{"compound": "Sn4Se7S", "space_group": "R3m", "method": "DFT (r2SCAN)", "remark": "doubtful: it includes the strain energy of another functional's geometry", "energy relative to the composition-weighted average of SnS2 and SnSe2 in their Fd-3m forms [meV per atom]": 2.767}
{"compound": "Sn4SeS7", "space_group": "R3m", "method": "DFT-PBE", "remark": "doubtful: it includes the strain energy of another functional's geometry", "energy relative to the composition-weighted average of SnS2 and SnSe2 in their Fd-3m forms [meV per atom]": 1.488}